Calculations on an AgO2Tl(11-20) slab (space group R-3m) (thickness t = 12.0 Å) with MS-PBEl (remark: doubtful: it includes the strain energy of another functional's geometry) yield a surface energy γ of 0.39 J/m². Calculations on Rh substituting for Ti in C15 TiCo2 (space group Fd-3m) (1 in 8) with DFT (PBEsol) (remark: doubtful: the average over energy may be far from the value at the Fermi level itself, and can even change the other way) yield an electronic density of states near the Fermi level (within about 0.4 eV) of 1.411 states/eV per atom. With HISS+SOC, we obtain for a Ga4HgP4Se(11-20) slab (space group R3m) (thickness t = 7.8 Å) a computed E_gap of 2.35 eV. With DFT (r2SCAN), we obtain for Rb3KZnP2 (space group R3m) a cell parameter a of 5.864 Å and a unit cell dimension c of 26.37 Å. With hybrid DFT (HSE06), we obtain for a CsLaSTe(11-20) slab (space group R3m) (thickness t = 6.7 Å) an electron affinity χ of 2.05 eV. With hybrid DFT (HSE06), we obtain for GeNiZr (space group P4/nmm) (remark: doubtful: it includes the strain energy of another functional's geometry) a heat of formation of -0.83 eV atom⁻¹. Calculations on magnesium substituting for silicon (Mg(Si)) in CuO3Si (space group Pmma) (substituted fraction x = 1/8) with rVV10 (remark: not the ground state) yield a M_tot per cell of 6 Bohr magnetons and a largest single-site spin moment (m_max) of 0.624 Bohr magnetons. Calculations on a SSbU(100) slab (space group P4/nmm) (thickness t = 4.0 Å) with PBEsol+SOC yield a surface energy γ of 0.84 J/m².